Simulation summary

formula & symmetry & system & functional & remark & result \\
\hline
wurtzite GaN & P63mc & Ca on Ga's site next to Mn on Ga's site, net spin 4 μB at charge -1 and 5 μB at charge -2 & HSE06 & the pair isn't bound at some charges; such energies were too low in their lab check & vertical excitation energy from the defect level to the CBM, initial charge state -2 1.48 eV; vertical emission energy for radiative hole capture at charge state -2 1.73 eV; vertical photoionisation energy for hole release from charge state -1 3.20 eV \\
H-passivated Si(100)-2×1 surface made up of H–Si–Si–H dimers & - & band of the C-H stretch of CH bonded to two C and Hf (8 modes per cell) at the reacting site after the step Si-H* + Hf(MeCp)2Me(OMe) → Si-Hf(MeCp)2(OMe)* + CH4, 1.2 nm² cell & PBEsol & the product may have lower forms & mean length of the bonds involved in the stretch 1.092 angstrom \\
Pt(111), with a quarter layer of O in fcc hollows (2×2) & - & C atom (in C9H9O3Ru; bonded to 3 C and Ru; one of 2 alike) of the adsorbed product of the step Ru(dmbd)(CO)3 → C9H9O3Ru* + H* (Ru(dmbd)(CO)3 dissociates at a C-H bond of one of the diene's methyls; dmbd = 2,3-dimethylbutadiene), coverage 0.94 per nm² & RPBE ΔSCF on r²SCAN+rVV10 geometries & its lab check passed, but had no case like this; the program warned about the relaxation's electronic state; the product may have lower forms & C 1s core-level binding energy (CLBE, Fermi-level reference, aligned to one measured peak) 284.06 eV \\
amorphous indium gallium zinc oxide with an atomic ratio of In:Ga:Zn = 1:4:1 & - & O atom (neighbours Ga at 1.81 Å (which has 4 O), Ga at 1.82 Å (4 O), Zn at 2.03 Å (5 O)), defect-free, quenched sample 3, 1 eV broadening, energy scale calibrated to ZnO's measured peak & r²SCAN with half a core hole & such values missed their lab check; a learned potential made the glass & oxygen K-edge XAS onset (0.25 Mb cross-section threshold) 532.70 eV; normalized first moment of the O K-edge XAS spectrum over 528–548 eV 539.36 eV; oxygen K-edge absorption peak energy (1st of 2 peaks) 535.9 eV; O K-edge photoabsorption peak location (no. 2 of 2) 539.4 eV \\
a-Ga-Zn-O (cation ratio Ga:Zn = 1:5) & - & Zn atom (bonded to 3 O; to 4 O without the defect; 1.51 Å from the defect) at an O vacancy (charge 0; the missing O was bonded to 4 Zn; nearest metals Zn at 1.5 Å, Zn at 1.5 Å, Zn at 1.9 Å, Zn at 2.4 Å and Zn at 3.4 Å) & r2SCAN & such values missed their lab check; a learned potential made the glass & zinc-67 quadrupolar coupling C_Q 11.6 MHz; η (EFG) 0.52 \\
molybdenum phosphide (MoP) & P-6m2 & freestanding (0001) thin film (t = 3.02 nm), 19 atomic layers, both faces Mo-terminated, with 5.5 F atoms/nm² adsorbed in an ordered layer on the top face, 300 K, current along [1-100] & RPBE on rescaled r²SCAN geometries & not checked against measurements & ballistic conductance normalised to width 22.5 G₀/nm; area-normalized ballistic conductance 0.573 ×10¹⁵ S/m²; area-normalized ballistic conductance relative to bulk 0.960; electrical conductivity normalized to the bulk value for the same constant relaxation time 0.614; G_bal/G_bal,clean along the same crystal direction 0.952 \\
copper dialuminide (CuAl2) & I4/mcm & freestanding (110) thin film (t = 4.8 nm), 45 atomic layers, both faces Al-terminated and cut 1.35 Å above the next Al layer, 300 K, current along [001], by projection on atomic spheres & r2SCAN & - & proportion of the total ballistic conductance G_bal in atomic plane 25 from the top (a plane of aluminum) 2.0 %; proportion of the total ballistic conductance G_bal in atomic plane 26 from the top (a plane of aluminum) 1.0 %; proportion of the total ballistic conductance G_bal in atomic plane 27 from the top (a plane of copper) 5.0 %; proportion of the total ballistic conductance G_bal in atomic plane 28 from the top (a plane of aluminum) 1.0 %; proportion of the total ballistic conductance G_bal in atomic plane 29 from the top (a plane of aluminum) 2.1 %; proportion of the total ballistic conductance G_bal in atomic plane 30 from the top (a plane of aluminum) 1.0 % \\
vanadium carbide (VC) & Fm-3m & O interstitial migration, at rest O takes a site of C and pushes that atom out, under 1 bar each of H2O and H2, as if the solution stayed dilute and no compound formed & RPBE + harmonic transition-state theory on rescaled r²SCAN geometries and vibrations & not checked against measurements; run without spin, though r2SCAN would give the crystal moments; a lower path may have been missed & log₁₀[Φ/(atoms m⁻¹ s⁻¹)] at 100 °C -63.8; log₁₀[Φ/(atoms m⁻¹ s⁻¹)] at 400 °C -26.0; log₁₀[Φ/(atoms m⁻¹ s⁻¹)] at 800 °C -8.3 \\
N_i point defect near the interface of a-Al2O3 on a-InGa3Zn2O8 & - & 0.7 Å into the amorphous InGa3Zn2O8 from interface 2, bonded to 1 In + 2 O at charge +3, bonded to 1 Ga + 1 O + 2 Zn at charge -1 & TASK & one site in one model; shallow levels aren't counted; includes a wider rearrangement of the stack; a more oxidized form may be more stable & thermodynamically stable charge state with EF at the valence band maximum of amorphous InGa3Zn2O8 3 e; q at EF = E_CBM of amorphous InGa3Zn2O8 -1 e \\
zinc blende gallium phosphide & - & Ta-on-Ga substitution, in its lowest form at each charge & HSE06 & not checked against measurements & formation enthalpy change ΔHf of the defect (q = +1, EF = E_VBM) at -1.5% hydrostatic volumetric strain 70 meV; formation enthalpy change ΔHf of the defect (q = +1, EF = E_VBM) at +1.5% hydrostatic volumetric strain -66 meV; E_f(ε) − E_f(0) for charge state q = +1 with EF at the VBM, biaxial strain ε = -2% in the (001) plane, most favorable orientation 118 meV; E_f(ε) − E_f(0) for charge state q = +1 with EF at the VBM, biaxial strain ε = +2% in the (001) plane, most favorable orientation -17 meV; change in defect formation energy at -1% strain under uniaxial stress along [110] for charge state +1, most favorable orientation, Fermi level at the VBM 70 meV; change in defect formation energy at +1% strain under uniaxial stress along [110] for charge state +1, most favorable orientation, Fermi level at the VBM -1 meV \\
P penetration TS at Al3Sc(111) (Al/Sc-terminated) & - & 1.1 P atoms/nm², between its most stable site up to 2.15 Å deep and that 2.15 to 4.3 Å deep & rev-vdW-DF2 & the saddle leads to a state with a displaced host atom & maximum displacement of the host atoms 0.79 angstrom; host deformation energy 1.90 eV \\
CH2OH on Rh(111) in the presence of preadsorbed acac (1.3 ligands/nm²) & - & 1.57 nm² cell, acac: acetylacetonate & r²SCAN+rVV10//rev-vdW-DF2 & the same calculation in rev-vdW-DF2 missed its lab check on clean surfaces; the slab's lower magnetic state isn't used & formation energy relative to CH4(g), H2O(g) and H2(g) 0.84 eV \\
pristine monoclinic ZrO2(-111) & - & C atom (in C12H10Co2O6; bonded to O and Co; one of 5 alike) of reacted dicobalt hexacarbonyl tert-butylacetylene (rearranged), coverage 0.75 per nm² & HSE06 ΔSCF on r²SCAN+rVV10 geometries & its lab check passed, but had no case like this; other products may be lower; less sure, as electrons probably drifted into a level that the hole pulls down & EB(C 1s) (adsorbate-free surface E_vac = 0, calibrated to one experimental line) 293.40 eV \\
zinc oxide (ZnO) & P6_3mc & wurtzite structure, under a constant hydrostatic pressure of 8 GPa, in tension along [0001], other stresses relaxed, stress and strain counted from the hydrostatic state & r2SCAN & - & length of the most stretched Zn–O bond at 0% tensile strain 1.950 angstrom; length of the most stretched Zn–O bond at 1% tensile strain 1.950 angstrom; length of the most stretched Zn–O bond at 2.5% tensile strain 1.949 angstrom; length of the most stretched Zn–O bond at 5% tensile strain 1.953 angstrom; length of the most stretched Zn–O bond at 7.5% tensile strain 1.961 angstrom; length of the most stretched Zn–O bond at 10% tensile strain 1.976 angstrom \\
OsAl & Pm-3m & Ar bound to the Os vacancy, Ar next to 8 Al and 6 Os, including the vacancy's formation, Ar taken from Ar gas, removed Os referred to the pure element & r²SCAN+rVV10 on rescaled r²SCAN geometries & not checked against measurements & solution energy without ZPE correction 7.39 eV; dissolution energy with r2SCAN zero-point correction 7.42 eV \\
amorphous In-Ga-Zn oxide (In:Ga:Zn = 1:3:2) & - & Ga atom (neighbours O at 1.84, 1.87, 1.89 and 2.09 Å; H at 1.77 Å; nearest metal Zn at 2.93 Å; 1.77 Å from the defect) at interstitial H (charge -1; as H on metal; nearest metals Ga at 1.8 Å, In at 1.9 Å, Ga at 3.1 Å, Ga at 3.3 Å and Ga at 3.3 Å) & HSE06 ΔSCF on r²SCAN geometries & not checked against measurements; a learned potential made the glass; usually not the lowest form at this charge; includes a lasting rearrangement of the glass; without the cell's charged background, about 0.2 eV higher per unit of positive charge & Ga 2p core-level shift (CLS) from the mean Ga binding energy in the pristine film 0.05 eV \\
reaction RuCl2(CO)3* + Zn* → RuCl(CO)3* + ZnCl* on Ru(0001) precovered with 15.7 Zn per nm² & - & 1.59 nm² cell & harmonic transition-state theory on r²SCAN+rVV10//rev-vdW-DF2 & the same calculation in rev-vdW-DF2 missed its lab check on clean surfaces' barriers; it may split as it lands; may be too fast, as any rise to the separated fragments isn't counted & base-10 logarithm of the per-site forward rate constant in s⁻¹ at 200 °C and unit coverages 13.0; base-10 logarithm of the per-site forward rate constant in s⁻¹ at 300 °C and unit coverages 13.1; base-10 logarithm of the per-site forward rate constant in s⁻¹ at 400 °C and unit coverages 13.1 \\
a-In-Ga-O (cation ratio In:Ga = 2:1) & - & O atom (bonded to 2 In and 1 Ga at 1.92 to 2.14 Å), defect-free, quenched sample 3 & HSE06 on r²SCAN geometries & such values missed their lab check; a learned potential made the glass & ¹⁷O quadrupolar coupling constant C_Q 3.76 MHz \\
InAl7N8 & Cm & Sr-on-Al substitution, an ordered alloy, on the 2a site with 4 N neighbours at a mean 1.91 Å & DD-RSH-CAM & - & shortest Sr–N separation, defect charge +2 2.30 angstrom; Sr displacement from the ideal lattice site, charge state +2 0.10 angstrom; shortest Sr–N separation, defect charge +1 2.31 angstrom; Sr displacement from the ideal lattice site, charge state +1 0.12 angstrom; shortest Sr–N separation, defect charge 0 2.33 angstrom; Sr displacement from the ideal lattice site, charge state 0 0.13 angstrom \\
β-Si3N4 (0001) with surface densities of 6.0 nm⁻² for NH2 and 6.0 nm⁻² for NH & - & N atom (in C8H24N4Ta; bonded to 2 C and Ta; accepting an H bond from N; one of 4 alike) of the adsorbed product of the step N-H* + Ta(NMe2)5 → N-Ta(NMe2)4* + HNMe2, coverage 0.67 per nm² & r²SCAN ΔSCF on r²SCAN+rVV10 geometries & not checked against measurements; the product may have lower forms & N 1s core-level shift referenced to N with 2 C neighbours and one Ta neighbour in Ta(NMe2)5 vapour, averaged over 5 such atoms -1.25 eV; initial-state N 1s binding energy shift vs. N bonded to 2 C and Ta in gas-phase Ta(NMe2)5, mean of 5 such atoms -0.40 eV; final-state (screening) part of the N 1s shift relative to N bonded to 2 C and Ta in gaseous Ta(NMe2)5, a mean over 5 such atoms -0.85 eV \\
amorphous InGaZnO4 with no adsorbates or capping groups & - & etch step *GaCl + *O + HCl(g) → *GaCl-Cl + *O-H (HCl splitting its H-Cl bond; once the site has reacted with 1 HCl), at a site with one Ga that starts bonded to O at 1.82, O at 1.85, O at 1.87 and Cl at 2.14 Å, 1.16 nm² cell & HSE06-D3(BJ)//r²SCAN+rVV10 & not checked against measurements; one patch of a glass that a learned potential made; other bonds change too & net energy change from non-interacting reactants to product at the preferred site among those tested -1.04 eV \\
alpha-Al2O3 & R-3c & interstitial Ru, charge +3, spin 1/2, about C1 symmetry, nucleus: Al with 6 O at 1.85 to 1.99 Å, 3.37 Å from the atom with the most spin, the higher in isotropic coupling's size of 2 such & PBEsol on HSE06 geometries & the isotropic part lacks core polarization & ²⁷Al isotropic hyperfine coupling constant 11.5 MHz; ²⁷Al anisotropic hyperfine constant b (A∥ = a + 2b) 1.54 MHz \\
bare Si0.5Ge0.5(100), with buckled dimers (p(2×2)) & - & one impact of a neutral 15 eV Ar atom, incident along the normal, aimed at a point 0.1 Å from the highest Si atom, on a line that passes 0.10 Å from Si 0.9 Å below the top and 1.97 Å from Ge 3.1 Å below the top, slab at 0 K, depths below the host's highest atom, negative above it & r²SCAN molecular dynamics & one trajectory, not a mean & substrate kinetic energy Ek at 61.9 fs 4.07 eV; substrate kinetic energy Ek at 84.9 fs 6.90 eV; substrate kinetic energy Ek at 126.9 fs 3.25 eV; substrate kinetic energy Ek at 168.9 fs 2.92 eV; substrate kinetic energy Ek at 210.9 fs 3.35 eV; substrate kinetic energy Ek at 252.9 fs 3.87 eV \\
amorphous Ga-Zn oxide (Ga:Zn = 1:1) & - & O atom (bonded to 2 Ga and 1 Zn; 3.25 Å from the defect) at interstitial H (charge -1; as a hydroxyl; nearest metals Zn at 2.4 Å, Zn at 2.5 Å, Ga at 2.6 Å, Zn at 2.7 Å and Ga at 2.9 Å) & r2SCAN & such values missed their lab check; a learned potential made the glass; metals trap two of the electrons & ¹⁷O quadrupolar coupling constant C_Q 5.55 MHz; η (EFG) 0.23 \\